First-principles data

When Mg2CuIn (No. 65) is calculated with WC, the calculated band gap is 0.00 eV.

We ran HSE06 on Rh2CdAu3Zn6 (No. 107) and found that its electronic density of states near the Fermi level (within about 0.4 eV) is 0.207 states/eV per atom and its mixing enthalpy with respect to P4/mmm RhAu2Zn3 and P4/mmm RhCd2Zn3 is -12.05 meV atom⁻¹.

When Na2ThSb2 (P-3m1) is calculated with PBEsol, the volume per atom is 30.9 Å^3/atom.

We ran r2SCAN+D3(BJ) on Hf2SnS2Se4 (No. 156) (-3% biaxial strain in the (0001) plane) and found that its strain energy is 22.74 meV atom⁻¹ and its average in-plane normal stress (+ tensile, − compressive) is -5.207 GPa.

We ran PBEsol on K2I3Cl (P-1) and found that its E_f is -1.23 eV/atom.

When RbIrS2 (R3m) is calculated with LDA, the calculated lowest direct band-gap energy E_dir is 1.278 eV.

We ran PBEsol on Ni2CuZn4 (No. 139) and found that its bulk modulus B0 is 134 GPa.

When BaMgO2 (No. 129) is calculated with rigid-ion Morse (force field) (remark: doubtful: the cell is unstable against strain in DFT), the single-crystal elastic constant C11 is 119.2 GPa, the single-crystal elastic constant C12 is 133.8 GPa, the single-crystal elastic constant C13 is 30.09 GPa, the single-crystal elastic constant C33 is 163.4 GPa and the single-crystal elastic constant C44 is 25.26 GPa.